a-InGaZnO4 (cooling rate 3 K/ps), O atom (bonded to 1 In and 2 Ga at 1.88 to 2.14 Å), quenched sample no. 5, free of defects | LAK on r²SCAN geometries (remark: such values missed their lab check; a learned potential made the glass) | quadrupole coupling C_Q of ¹⁷O: 3.18 MHz